At the rev-vdW-DF2 level, CH3N(C)CH2_ads on molybdenum (110) shows a shortest C-Mo distance (adsorbate C, surface Mo) of 2.05 angstrom, a shortest N-Mo distance (adsorbate N, surface Mo) of 2.16 angstrom, a shortest H-Mo distance (adsorbate H, surface Mo) of 2.16 angstrom, a length of the longest C-N bond within the adsorbed species of 1.47 angstrom and a length of the longest C-H bond within the adsorbed species of 1.14 angstrom.